Compound & Symmetry & Case & Theory & Remark & Result & experimental value \\
\hline
low-density amorphous InGaZnO$_{4}$ (5.24 g/cm³) & - & O atom (neighbours Zn at 1.93 Å (which has 4 O), In at 2.10 Å (6 O), Zn at 2.11 Å (5 O), In at 2.16 Å (5 O)), undefected host, quenched structure no. 2, broadening width 1 eV, energies corrected to reproduce the experimental peak in ZnO & r²SCAN with half a core hole & such values missed their lab check; a learned potential made the glass & photon energy at which the O K-edge absorption cross section first reaches 0.25 Mb 531.84 eV; normalized first moment of the O K-edge XAS spectrum over 528–548 eV 538.74 eV; energy of the 1st of 3 peaks in the oxygen K-edge X-ray absorption spectrum 533.8 eV; absorption peak position E$_{peak}$ at the O K edge (peak 2 of 3) 538.0 eV; hν at O K-edge XAS peak 3 of 3 540.6 eV & - \\
α-SiO$_{2}$(0001) (quartz) with 9.7 geminal Si–OH groups per nm² & - & surface Si atom (bonded to 3 O, and to F of the adsorbate; 1.1 Å below the adsorbate-free surface's top heavy atom) beside reacted F2 (split into FHO (with OH from the slab, with no bond to the surface) and F (on Si)), adsorbate coverage of 0.70 per nm² & r²SCAN+rVV10 & other products may be lower & minimum Si–O bond length 1.61 Å; length of the longest silicon–oxygen bond 1.62 Å; bond length between surface Si and adsorbate F 1.58 Å & - \\
InEt3 adsorbed on bare Cu(111) & - & coverage 0.67 per nm², intact & vdW-DF2 & the same calculation in r2SCAN+rVV10 missed its lab check; at best metastable, as a reacted form is lower in r2SCAN+rVV10 & electronic adsorption energy ΔE$_{ads}$, exothermic negative -0.76 eV & - \\
Ca1 In2 Pd1 & Cmcm & r²SCAN meta-GGA geometry, axes labelled b, c, a from longest to shortest & PBEsol + Boltzmann transport with a constant mean free path & the same calculation in r2SCAN missed its lab check; a component's sign depends on the scattering that is assumed & initial slope dρ_H/dB of the ordinary Hall resistivity for B ∥ a at 295 K (negative if electron-like) -0.827 ×10⁻¹⁰ m³/C; ordinary low-field Hall coefficient R$_{H}$ for B ∥ b at 295 K (negative for electrons) 3.52 ×10⁻¹⁰ m³/C; R$_{H}$ (ordinary, B → 0, B ∥ c, T = 295 K, negative if electron-like) -0.760 ×10⁻¹⁰ m³/C; 295 K ordinary Hall coeff. (low field, avg. over directions, − for electrons, + for holes) 0.646 ×10⁻¹⁰ m³/C & - \\
non-crystalline In–Ga–Zn oxide with [In]:[Ga]:[Zn] = 5:1:3 & - & In atom (with a share of the trapped electrons; neighbours O at 2.21, 2.21, 2.22, 2.22 and 2.27 Å; nearest metal In at 2.84 Å; 2.5 Å from the defect) at an O vacancy holding one H (charge -1; as H on metal; the missing O was bonded to 3 In and 1 Zn; nearest metals In at 1.9 Å, Zn at 2.3 Å, In at 2.3 Å, In at 2.5 Å and In at 3.7 Å) & LAK on r²SCAN geometries & such values missed their lab check, which had only other elements; a learned potential made the glass; it may ionize in a larger cell; metals trap two of the electrons, and in HSE06 such forms are almost never as stable as charge +1 & QCC C_Q for In-115 82 MHz; asymmetry parameter η of the electric field gradient tensor 0.84 & - \\
Al5 W1 & P6$_{3}$22 & chlorine-on-aluminum substitution, Wyckoff position 2b (Al) & r2SCAN & not checked against measurements & ΔE$_{f}$ relative to the most stable Cl site (Al-rich limit set by E$_{f}$ = 0 for a native defect) 1.81 eV; ΔE$_{f}$ relative to the most stable Cl site (W-rich limit set by E$_{f}$ = 0 for a native defect) 0.62 eV; formation energy relative to the most stable Cl site, at the midpoint of the chemical potential range 0.62 eV & - \\
amorphous In-Zn-O with In:Zn = 1:3 & - & Zn atom (bonded to 4 O; 3.18 Å from the defect) at interstitial H (charge -1; as H on metal; nearest metals Zn at 1.7 Å, Zn at 1.7 Å, Zn at 2.9 Å, In at 2.9 Å and Zn at 3.1 Å) & HSE06 on r²SCAN geometries & such values missed their lab check; a learned potential made the glass; usually not the lowest form at this charge & ⁶⁷Zn quadrupolar coupling constant C_Q 36.7 MHz & - \\
NiSi2 & - & (021) surface, fluorite structure, unreconstructed, terrace ending in a whole Si-Ni-Si layer, vicinal to (111), lowest-energy edge termination in PBEsol at midway chemical potentials, whose least coordinated atom is Si with 6 neighbours, with 1 more Si atom per period than the crystal and its terraces would have & RPBE on rescaled PBEsol geometries & not checked against measurements & work function 4.72 eV & - \\
Ru & P6$_{3}$/mmc & (40$\bar{4}$3) face, miscut from (10$\bar{1}$1), no reconstruction, short first interlayer spacing on the terrace, lowest-energy step-edge termination (PBEsol), minimum coordination number 8 at Ru & RPBE on rescaled PBEsol geometries & not checked against measurements & work function 4.70 eV & Ru (hexagonal close packed, P63/mmc): work function 4.71 eV \\
non-crystalline In–Ga–Zn oxide with [In]:[Ga]:[Zn] = 2:2:1 & - & O atom (bonded to 1 In and 2 Ga; 3.40 Å from the defect) at interstitial H (charge -1; as H on metal; nearest metals Ga at 1.7 Å, Zn at 1.8 Å, Zn at 2.7 Å, Ga at 3.0 Å and Ga at 3.1 Å) & r2SCAN & such values missed their lab check; a learned potential made the glass; usually not the lowest form at this charge & ¹⁷O quadrupole coupling constant (C_Q) -5.71 MHz; asymmetry parameter η of the electric field gradient tensor 0.89 & - \\
the reaction Mo(NH)F3* → MoF3* + NH* on Mo/N-terminated β-Mo2N(001) & - & - & harmonic transition-state theory on r²SCAN+rVV10//rev-vdW-DF2 & the same calculation in rev-vdW-DF2 missed its lab check on barriers & base-10 logarithm of the forward reaction rate constant in s⁻¹ at 200 °C -5.0; base-10 logarithm of the forward reaction rate constant in s⁻¹ at 300 °C -1.9; base-10 logarithm of the forward reaction rate constant in s⁻¹ at 400 °C 0.3; log₁₀(k_−1/s⁻¹), reverse step, per site with θ = 1 for each reacting adsorbate, T = 300 °C 3.6 & - \\
beta-ZrSi & Cmcm & - & RPBE + Boltzmann transport & the same calculation in r2SCAN missed its lab check & ρ$_{ph}$ along the a axis at 673 K 39.0 μΩ cm; electrical resistivity due to phonon scattering at 673 K, current along b 37.6 μΩ cm; electron-phonon resistivity at 673 K along [001] 29.6 μΩ cm; ρ$_{ph}$,avg at 673 K (average over directions) 34.9 μΩ cm & - \\
silylation channel of the gas-phase MoO$_{2}$F$_{2}$ + Si$_{2}$H$_{6}$ reaction leading to MoO$_{2}$(SiH$_{3}$)F + SiH$_{3}$F & - & - & ωB97M-V//ωB97X-D3(BJ) & not checked against measurements; a species has a lower, rearranged form & Δ$_{r}$H(298 K) -20.7 kJ mol⁻¹; free enthalpy of reaction Δ$_{r}$G at 100 °C and 1 bar -25.4 kJ mol⁻¹; free enthalpy of reaction Δ$_{r}$G at 200 °C and 1 bar -26.3 kJ mol⁻¹; free enthalpy of reaction Δ$_{r}$G at 300 °C and 1 bar -27.1 kJ mol⁻¹; free enthalpy of reaction Δ$_{r}$G at 400 °C and 1 bar -27.8 kJ mol⁻¹ & - \\
bilayer of WSSe (S-W-Se from the bottom) on MoSSe (Se-Mo-S from the bottom) midway between AbA BcB and AbA CaC stacking & - & stacking sequence read from the bottom up, capital letters denote anions, lattice-matched by strain & HSE06-D3(BJ) on r²SCAN+rVV10 geometries & not checked against measurements & electrostatic potential step Δφ across the slab (vacuum above minus below) -11.3 mV & - \\
Br-loss channel forming GaHBr⁻ in DEA to gaseous GaHBr$_{2}$ & - & - & CCSD(T)//ωB97X-D3(BJ) & not checked against measurements & thermochemical onset at 0 K 1.64 eV & - \\
amorphous HfO2 with 6.7 OH per nm² & - & tetrakis(dimethylamido)hafnium adsorbed on a full inhibitor layer of trimethoxy(phenyl)silane (bound by SiPh(OMe)3 + H* → SiC8H11O2* + CH4O; 2.5 per nm²), less one molecule per cell,, 1.19 nm² cell, gas at 10 Pa & transition-state theory on r²SCAN+rVV10 & not checked against measurements; one patch of a glass that a learned potential made; the reference layer relaxed to a lower form; with estimated vibrations & log10(θ) at adsorption-desorption equilibrium for the intact molecule, 250 °C, reactions ignored -6.7 & - \\